Calculated properties

Within PBEsol, a substitutional rhodium atom (Rh<sub>Nb</sub>) in Nb (niobium metal) (remark: this method missed its lab check) is found to have a relaxation volume of -5.1 Å³.
Substitutional palladium on the gallium site (Pd<sub>Ga</sub>) in CuAu-type In<sub>0.5</sub>Ga<sub>0.5</sub>As (an ordered alloy, in its lowest form at each charge) was studied in HSE06 (remark: the spin is unsure; not checked against measurements), where its ΔV<sub>rel</sub> (q = -1, E<sub>F</sub> = E<sub>V</sub>) equals -3.1 Å³, its charge-state -1 relaxation volume, Fermi level pinned to the conduction band edge equals -19.7 Å³, its strain derivative of the defect formation energy, dE_f/dε, for biaxial tension in the (001) plane, q = -1, E<sub>F</sub> at the VBM equals -82 meV/% and its uniaxial-stress strain coefficient of the formation energy along [100], indexed in the tetragonal cell, tensile strain positive, q = -1, Fermi energy at the valence-band edge equals -40 meV/%.
A hafnium–carbon defect pair (Hf<sub>Si</sub>–C<sub>O</sub>) in alpha-quartz silicon dioxide (space group #154) (in its lowest form at each charge) was studied in DD-r2SCAN (remark: the pair may not be bound; not checked against measurements), where its relaxation volume in charge state 0 equals 31.9 Å³.
Within DD-r2SCAN, a vacancy–yttrium defect pair (v<sub>O</sub>–Y<sub>Hf</sub>) in ordered Hf<sub>0.5</sub>Zr<sub>0.5</sub>O<sub>2</sub> (space group #7) (an ordered alloy, in its lowest form at each charge) (remark: not checked against measurements) is found to have a relaxation volume in charge state 0 of 4.6 Å³.
Substitutional gold on the silicon site (Au<sub>Si</sub>) in zinc-blende Si<sub>0.5</sub>Ge<sub>0.5</sub> (space group #216) (an ordered alloy, in its lowest form at each charge) was studied in DD-r2SCAN (remark: the spin is unsure; not checked against measurements), where its ΔV<sub>rel</sub> (q = +1, E<sub>F</sub> = E<sub>V</sub>) equals 5.2 Å³, its charge-state +1 relaxation volume, Fermi level pinned to the conduction band edge equals 2.5 Å³, its min. slope of formation energy vs. (001) biaxial tensile strain across orientational variants of the defect, q = +1, E<sub>F</sub> = VBM equals -112 meV/%, its (dE_f/dε_∥)_max over orientations, (001) biaxial strain, tension positive, q = +1, E<sub>F</sub> = E<sub>VBM</sub> equals 116 meV/%, its dE_f/dε for uniaxial stress ∥ [110] (ε > 0 in tension, q = +1, E<sub>F</sub> = E<sub>VBM</sub>, min. over orientations) equals -54 meV/% and its maximum strain derivative of the defect formation energy over orientations, uniaxial tension along [110], charge state +1, Fermi level at the VBM equals 56 meV/%.
Mg on C's site next to O on C's site in C (space group Fd-3m) (in its lowest form at each charge) was studied in r2SCAN, where its ΔV<sub>rel</sub> (q = -1, E<sub>F</sub> = E<sub>V</sub>) equals 12.5 Å³, its charge-state -1 relaxation volume, Fermi level pinned to the conduction band edge equals 11.7 Å³, its min. slope of formation energy vs. (001) biaxial tensile strain across orientational variants of the defect, q = -1, E<sub>F</sub> = VBM equals -707 meV/%, its (dE_f/dε_∥)_max over orientations, (001) biaxial strain, tension positive, q = -1, E<sub>F</sub> = E<sub>VBM</sub> equals -472 meV/%, its dE_f/dε for uniaxial stress ∥ [110] (ε > 0 in tension, q = -1, E<sub>F</sub> = E<sub>VBM</sub>, min. over orientations) equals -422 meV/% and its maximum strain derivative of the defect formation energy over orientations, uniaxial tension along [110], charge state -1, Fermi level at the VBM equals -218 meV/%.
Within r2SCAN, interstitial gallium (Ga<sub>i</sub>) in zircon (ZrSiO<sub>4</sub>) (in the lowest form on its migration path) (remark: not checked against measurements) is found to have a ΔV<sub>rel</sub> (q = +3, E<sub>F</sub> = E<sub>V</sub>) of 11.4 Å³ and a charge-state +3 relaxation volume, Fermi level pinned to the conduction band edge of 24.6 Å³.
Within r2SCAN, S<sub>i</sub> migration in TiSi (titanium monosilicide) (space group #62) (at the highest saddle for diffusion along [010], S next to 2 Si and 3 Ti) (remark: rough, from a coarse k-mesh) is found to have a relaxation volume of 22.5 Å³.
A strontium–niobium defect pair (Sr<sub>Zr</sub>–Nb<sub>Zr</sub>) in monoclinic zirconium oxide (in its lowest form at each charge) was studied in r2SCAN (remark: the pair may not be bound; not checked against measurements), where its ΔV<sub>rel</sub> (q = -3, E<sub>F</sub> = E<sub>V</sub>) equals 17.1 Å³ and its charge-state -3 relaxation volume, Fermi level pinned to the conduction band edge equals 16.8 Å³.
A vacancy–germanium defect pair (v<sub>B</sub>–Ge<sub>B</sub>) in cubic boron monoarsenide (space group #216) (in the lowest form on its migration path) was studied in HSE06 (remark: not checked against measurements), where its ΔV<sub>rel</sub> (q = -2, E<sub>F</sub> = E<sub>V</sub>) equals 13.4 Å³ and its charge-state -2 relaxation volume, Fermi level pinned to the conduction band edge equals 15.5 Å³.
Within DD-r2SCAN, interstitial silver (Ag<sub>i</sub>) in alpha-aluminium oxide (in its lowest form at each charge) (remark: the same atoms are lower as another defect; not checked against measurements) is found to have a ΔV<sub>rel</sub> (q = +3, E<sub>F</sub> = E<sub>V</sub>) of 20.1 Å³ and a charge-state +3 relaxation volume, Fermi level pinned to the conduction band edge of 44.2 Å³.
S on Ge's site next to a vacancy of Ge in diamond-cubic Ge (space group Fd-3m) (in its lowest form at each charge) was studied in HSE06, where its ΔV<sub>rel</sub> (q = +1, E<sub>F</sub> = E<sub>V</sub>) equals -14.8 Å³, its charge-state +1 relaxation volume, Fermi level pinned to the conduction band edge equals -6.7 Å³, its min. slope of formation energy vs. (001) biaxial tensile strain across orientational variants of the defect, q = +1, E<sub>F</sub> = VBM equals 56 meV/%, its (dE_f/dε_∥)_max over orientations, (001) biaxial strain, tension positive, q = +1, E<sub>F</sub> = E<sub>VBM</sub> equals 149 meV/%, its dE_f/dε for uniaxial stress ∥ [110] (ε > 0 in tension, q = +1, E<sub>F</sub> = E<sub>VBM</sub>, min. over orientations) equals -22 meV/% and its maximum strain derivative of the defect formation energy over orientations, uniaxial tension along [110], charge state +1, Fermi level at the VBM equals 168 meV/%.